We ran PET-OMAD-S (machine-learned potential) on orthorhombic CdHgZn₂P₂Cl₂ (space group Pmm2, #25) and found that its volume is 24.3 Å³ per atom.